Computed values

* LaCuAu3 in Cmcm: r2SCAN electric field gradient (EFG) Vzz at lanthanum nuclei 3.38 ×10²¹ V/m², quadrupole asymmetry parameter for lanthanum 0.34, absolute value of eQV_zz/h at the lanthanum nucleus 16.9 MHz, highest ν_NQR(La) 3.57 MHz, electric field gradient (EFG) Vzz at copper nuclei 1.42 ×10²¹ V/m², quadrupole asymmetry parameter for copper 0.00